Computed values

Formula; Symmetry; Functional; Remark; Result; measured
La2Ru4ZnSi3; P-4m2; PET-OMat-S (machine-learned potential); -; "elastic constant C44 43.67 GPa; Poisson's ratio (Hill average) 0.359; longitudinal speed of sound in a polycrystal 5.056 km/s; transverse speed of sound in a polycrystal 2.373 km/s; elastic Debye temperature 303.9 K"; -
MnZnSn₂O₆; R3, rhombohedral; rigid-ion Morse (force field); -; "elastic constant C44 44.22 GPa; Poisson's ratio (Hill average) 0.307; longitudinal speed of sound in a polycrystal 5.853 km/s; transverse speed of sound in a polycrystal 3.087 km/s; elastic Debye temperature 453.0 K"; -
BaAgZnIn; R3m, rhombohedral; PET-OMAD-S (machine-learned potential); -; "elastic constant C44 11.38 GPa; Poisson's ratio (Hill average) 0.310; longitudinal speed of sound in a polycrystal 3.095 km/s; transverse speed of sound in a polycrystal 1.625 km/s; elastic Debye temperature 179.7 K"; -
Ni9CdIn2; P-3m1; MACE-MPA-0 (machine-learned potential); -; "elastic constant C44 59.14 GPa; Poisson's ratio (Hill average) 0.304; longitudinal speed of sound in a polycrystal 5.117 km/s; transverse speed of sound in a polycrystal 2.717 km/s; elastic Debye temperature 383.9 K"; -
Ti₃Mo; P4/nmm, tetragonal; MACE-MPA-0 (machine-learned potential); doubtful: the cell is unstable against strain in DFT; "elastic constant C44 21.60 GPa; Poisson's ratio (Hill average) 0.378; longitudinal speed of sound in a polycrystal 4.602 km/s; transverse speed of sound in a polycrystal 2.037 km/s; elastic Debye temperature 267.1 K"; Ti0.75Mo0.25 (alloy, bcc (β), Im-3m): Debye temperature = 320 K (calorimetric, low-temperature specific heat)
ScTlS2; R-3m; PET-MAD-S 1.6 (machine-learned potential); -; "elastic constant C44 28.09 GPa; Poisson's ratio (Hill average) 0.230; longitudinal speed of sound in a polycrystal 3.910 km/s; transverse speed of sound in a polycrystal 2.315 km/s; elastic Debye temperature 266.8 K"; -
Cd₃HgSeTe₃; R3m, rhombohedral; DFT-PBEsol; -; "elastic constant C44 12.13 GPa; Poisson's ratio (Hill average) 0.353; longitudinal speed of sound in a polycrystal 3.126 km/s; transverse speed of sound in a polycrystal 1.489 km/s; elastic Debye temperature 155.8 K"; -
V₃Mo₂Ru; P4/mmm, tetragonal; PET-OMAD-S (machine-learned potential); -; "elastic constant C44 59.45 GPa; Poisson's ratio (Hill average) 0.347; longitudinal speed of sound in a polycrystal 6.087 km/s; transverse speed of sound in a polycrystal 2.945 km/s; elastic Debye temperature 411.9 K"; -
Ti₂PtNiGe₂; R3m, rhombohedral; SevenNet-l3i5 (machine-learned potential); -; "elastic constant C44 44.50 GPa; Poisson's ratio (Hill average) 0.363; longitudinal speed of sound in a polycrystal 5.057 km/s; transverse speed of sound in a polycrystal 2.342 km/s; elastic Debye temperature 309.2 K"; -
TaRhNiCu; I-4m2; MACE-MPA-0 (machine-learned potential); -; "elastic constant C44 121.7 GPa; Poisson's ratio (Hill average) 0.318; longitudinal speed of sound in a polycrystal 5.350 km/s; transverse speed of sound in a polycrystal 2.766 km/s; elastic Debye temperature 385.4 K"; -
CsClF₆; R3̄, rhombohedral; SevenNet-l3i5 (machine-learned potential); -; "elastic constant C44 6.48 GPa; Poisson's ratio (Hill average) 0.315; longitudinal speed of sound in a polycrystal 2.438 km/s; transverse speed of sound in a polycrystal 1.268 km/s; elastic Debye temperature 159.0 K"; -
chalcopyrite CuBS₂; -; DFT-PBEsol; -; "elastic constant C44 84.30 GPa; Poisson's ratio (Hill average) 0.276; longitudinal speed of sound in a polycrystal 7.218 km/s; transverse speed of sound in a polycrystal 4.018 km/s; elastic Debye temperature 555.6 K"; -
AuLi₂Zn; F4̄3m, cubic; PET-OMat-S (machine-learned potential); -; "elastic constant C44 37.83 GPa; Poisson's ratio (Hill average) 0.366"; -
BeCdHgTe3; P3m1; PET-OMat-S (machine-learned potential); -; "elastic constant C44 15.38 GPa; Poisson's ratio (Hill average) 0.322; longitudinal speed of sound in a polycrystal 3.115 km/s; transverse speed of sound in a polycrystal 1.597 km/s; elastic Debye temperature 168.0 K"; -
Nb₃Pt₂; I4/mmm, tetragonal; PET-OMat-S (machine-learned potential); -; "elastic constant C44 80.42 GPa; Poisson's ratio (Hill average) 0.364; longitudinal speed of sound in a polycrystal 4.714 km/s; transverse speed of sound in a polycrystal 2.179 km/s; elastic Debye temperature 284.5 K"; -
TaCu₂Al; P4/mmm, tetragonal; DFT-PBEsol; -; "elastic constant C44 127.1 GPa; Poisson's ratio (Hill average) 0.315; longitudinal speed of sound in a polycrystal 5.081 km/s; transverse speed of sound in a polycrystal 2.641 km/s; elastic Debye temperature 368.6 K"; -
Ti₄ZnAlN₂; P6̄m2, hexagonal; PET-OMat-S (machine-learned potential); -; "elastic constant C44 88.66 GPa; Poisson's ratio (Hill average) 0.223; longitudinal speed of sound in a polycrystal 7.218 km/s; transverse speed of sound in a polycrystal 4.309 km/s; elastic Debye temperature 599.9 K"; -
HfNbSi₂As₂; P4mm, tetragonal; PET-OMat-S (machine-learned potential); -; "elastic constant C44 66.88 GPa; Poisson's ratio (Hill average) 0.249; longitudinal speed of sound in a polycrystal 5.534 km/s; transverse speed of sound in a polycrystal 3.198 km/s; elastic Debye temperature 409.8 K"; -
Th2NBiO; P3m1; SevenNet-0 (machine-learned potential); -; "elastic constant C44 38.67 GPa; Poisson's ratio (Hill average) 0.360; longitudinal speed of sound in a polycrystal 3.846 km/s; transverse speed of sound in a polycrystal 1.797 km/s; elastic Debye temperature 212.3 K"; -
Li2ZnGeTe4; I-4; PET-OMat-S (machine-learned potential); -; "elastic constant C44 18.30 GPa; Poisson's ratio (Hill average) 0.284; longitudinal speed of sound in a polycrystal 3.102 km/s; transverse speed of sound in a polycrystal 1.704 km/s; elastic Debye temperature 180.6 K"; -
AgLiAl₂Se₄; I4̄, tetragonal; PBE0+SOC; -; "elastic constant C44 27.81 GPa; highest zone-centre vibration of the computed cell 370.4 cm⁻¹; Poisson's ratio (Hill average) 0.317; longitudinal speed of sound in a polycrystal 4.192 km/s; transverse speed of sound in a polycrystal 2.172 km/s; elastic Debye temperature 251.1 K"; -
In₂Ga₃P₂As₃; R3m, rhombohedral; PET-OMAD-S (machine-learned potential); -; "elastic constant C44 28.23 GPa; Poisson's ratio (Hill average) 0.282; Vickers hardness (empirical estimate) 4.919 GPa; longitudinal speed of sound in a polycrystal 4.607 km/s; transverse speed of sound in a polycrystal 2.537 km/s; elastic Debye temperature 292.6 K"; -
InPdAu₆; I4/mmm, tetragonal; PET-OMat-S (machine-learned potential); -; "elastic constant C44 19.38 GPa; Poisson's ratio (Hill average) 0.436; longitudinal speed of sound in a polycrystal 3.021 km/s; transverse speed of sound in a polycrystal 1.019 km/s; elastic Debye temperature 131.7 K"; -
BaAgAl; P4/nmm, tetragonal; PET-OMat-S (machine-learned potential); -; "elastic constant C44 8.77 GPa; Poisson's ratio (Hill average) 0.344; longitudinal speed of sound in a polycrystal 2.837 km/s; transverse speed of sound in a polycrystal 1.385 km/s; elastic Debye temperature 149.1 K"; -
Ba₂MgSeO₆; Fm3̄m, cubic; DFT (LDA); -; "elastic constant C44 113.4 GPa; Poisson's ratio (Hill average) 0.243; longitudinal speed of sound in a polycrystal 6.315 km/s; transverse speed of sound in a polycrystal 3.681 km/s; elastic Debye temperature 528.1 K"; -
ordered Sc₀.₅In₀.₅N; R3m, rhombohedral; PET-MAD-S 1.6+D3(BJ) (machine-learned potential); -; "elastic constant C44 37.77 GPa; Poisson's ratio (Hill average) 0.346; longitudinal speed of sound in a polycrystal 6.219 km/s; transverse speed of sound in a polycrystal 3.019 km/s; elastic Debye temperature 410.1 K"; -
GaAlO₃; R3̄, rhombohedral; PET-OMAD-S (machine-learned potential); -; "elastic constant C44 101.5 GPa; Poisson's ratio (Hill average) 0.276; longitudinal speed of sound in a polycrystal 8.521 km/s; transverse speed of sound in a polycrystal 4.739 km/s; elastic Debye temperature 751.7 K"; -
Sr₂Li₂SiGe; P4mm, tetragonal; MACE-MPA-0 (machine-learned potential); -; "elastic constant C44 19.58 GPa; Poisson's ratio (Hill average) 0.255; longitudinal speed of sound in a polycrystal 3.793 km/s; transverse speed of sound in a polycrystal 2.176 km/s; elastic Debye temperature 247.1 K"; -
Mo3W3Pt2; R32; SevenNet-l3i5 (machine-learned potential); -; "elastic constant C44 107.7 GPa; Poisson's ratio (Hill average) 0.385; longitudinal speed of sound in a polycrystal 4.706 km/s; transverse speed of sound in a polycrystal 2.036 km/s; elastic Debye temperature 272.0 K"; -
LaAgTe₂; P4̄2₁m, tetragonal; MACE-MPA-0+D3(BJ) (machine-learned potential); -; "elastic constant C44 13.68 GPa; highest zone-centre vibration of the computed cell 155.6 cm⁻¹; Poisson's ratio (Hill average) 0.298; longitudinal speed of sound in a polycrystal 2.855 km/s; transverse speed of sound in a polycrystal 1.533 km/s; elastic Debye temperature 161.3 K"; -
Ga5SbAs4; I-4; GFN1-xTB (tight binding); -; "elastic constant C44 34.77 GPa; Poisson's ratio (Hill average) 0.291; Vickers hardness (empirical estimate) 4.111 GPa; longitudinal speed of sound in a polycrystal 4.252 km/s; transverse speed of sound in a polycrystal 2.307 km/s; elastic Debye temperature 262.1 K"; -
Ag3TiF7; R3m; PET-MAD-S 1.6 (machine-learned potential); -; "elastic constant C44 18.17 GPa; Poisson's ratio (Hill average) 0.373; longitudinal speed of sound in a polycrystal 3.947 km/s; transverse speed of sound in a polycrystal 1.774 km/s; elastic Debye temperature 252.4 K"; -